DFT results

free-standing ZrO2 slab (parent phase: polar orthorhombic Pca21, orientation: (010), cation layers: 6), polar axis [001], F-substituted surfaces, 2 O per 27 Å² on each face exchanged for 2 F apiece
functional: r2SCAN+rVV10
remark: not checked against measurements; the bare film is only metastable; it may have no barrier to the lower form; only metastable
energy change from the bare film (per O replaced by 2 F, taking up HF and giving off H2O, negative if favorable): -2.590 eV
change in ionisation energy from the bare film (from the bulk band edge, mean of both faces): 1.19 eV